First-principles data

Within r2SCAN, KLaTi2O6 [Cmcm] is found to have a formation enthalpy of -3.3 eV per atom.